Ta-site Sn in amorphous Ta50C25N25 (unweighted average over sites) was studied in RPBE on r²SCAN geometries (remark: not checked against measurements; a learned potential made the glass; only 1 site gave a value; sites were chosen for an easy hop of the host's atom), where its binding energy to a neighbouring Ta vacancy (positive if they attract) equals 0.13 eV, its barrier to hop into a neighbouring Ta vacancy equals 0.09 eV and its activation energy of the vacancy hop relative to Ta's own (barrier difference less binding) equals -0.98 eV.

Ta-site La in amorphous Ta2N (unweighted average over sites) was studied in r2SCAN (remark: not checked against measurements; a learned potential made the glass; only 1 site gave a value; sites were chosen for an easy hop of the host's atom), where its binding energy to a neighbouring Ta vacancy (positive if they attract) equals 2.72 eV.